Q: What does PET-OMAD-S (machine-learned potential) give for SrAg2Te2 (I4/mmm)?
A: The bulk modulus is 50 GPa.

Task: estimate the r2SCAN0 result for the point defect Si_In (next to 3 P and 1 Sb) in In2Al4P3Sb3 (P3m1) (substituted fraction x = 1/8) (remark: doubtful).
Answer: net spin moment of the cell 0.000 μB and largest spin moment on one atom 0.002 μB

Task: estimate the DFT-r2SCAN result for the point defect Al_B (site 1 of 2) in GaB4P5 (Imm2) (substituted fraction x = 1/12).
Answer: substitution energy 0.39 eV

Task: estimate the optPBE-vdW result for chalcopyrite silver aluminum sulfide.
Answer: calculated widest gap near the Fermi level 2.030 eV and calculated gap between filled and empty levels 2.030 eV
Experiment gives it a band gap of 3.13 eV (chalcopyrite).